Calculated properties

- α-quartz silicon(IV) oxide (P3_221), substitutional Y impurity at the Si site (Y_Si), charge +1, spin 1, about C1 symmetry, nucleus: Si with 4 O at 1.60 to 1.66 Å, 1.66 Å from the atom with the most spin: HSE06 (remark: a lower, rearranged state exists) net spin on the atom (in its Voronoi cell) 0.003 electrons, net s spin on the atom (in its PAW sphere) -0.004 electrons, net p spin on the atom (in its PAW sphere) -0.006 electrons, net d spin on the atom (in its PAW sphere) 0.005 electrons
- diamond cubic Si (Fd-3m), In on Si's site next to interstitial Si, charge 0, spin 1/2, about Cs symmetry, nucleus: Si with 3 Si at 2.34 to 2.35 Å and 1 In at 2.59 Å, 2.94 Å from the atom with the most spin: PBEsol on HSE06 geometries (remark: probably depends on the cell's size) net spin on the atom (in its Voronoi cell) 0.029 electrons